When CaGe<sub>4</sub>O<sub>9</sub> (C2, monoclinic) (biaxially strained by +1% in the (010) plane, cell otherwise fixed) is calculated with GGA-PBEsol, the E<sub>strained</sub> − E<sub>unstrained</sub> is 2.213 meV per atom and the direction-averaged in-plane stress σ<sub>ip</sub> (positive for tension) is 2.868 GPa. We ran GGA-PBEsol on InGa<sub>2</sub>N<sub>3</sub> (P3m1, trigonal) ((0001) in-plane biaxial strain of -1.2%) and found that its E<sub>strained</sub> − E<sub>unstrained</sub> is 4.518 meV per atom and its direction-averaged in-plane stress σ<sub>ip</sub> (positive for tension) is -4.328 GPa. When KB<sub>3</sub>S<sub>5</sub> (P1, triclinic) (+1.2% axial strain in the [010] direction) is calculated with GGA-PBEsol, the E<sub>strained</sub> − E<sub>unstrained</sub> is 1.135 meV per atom and the uniaxial normal stress (compression negative) is 1.496 GPa. We ran PET-OMAD-S+D3(BJ) (machine-learned potential) on MgBi4O8 (P-1) (-2% biaxial strain in the (001) plane) and found that its E<sub>strained</sub> − E<sub>unstrained</sub> is 6.934 meV per atom and its direction-averaged in-plane stress σ<sub>ip</sub> (positive for tension) is -3.912 GPa.